With DFT-PBEsol, we obtain for Cd1 Cs1 Ho1 Te3 (space group Cmcm, orthorhombic) (element: Cs) a lowest frequency by PBEsol among the optical phonons at the zone's centre and the waves that double the cell of 13 cm⁻¹.
Calculations on Ac2 Cs1 Cu1 S4 (space group Cmcm, orthorhombic) (element: Cu) with DFT-PBEsol yield a lowest frequency by PBEsol among the optical phonons at the zone's centre and the waves that double the cell of 21 cm⁻¹.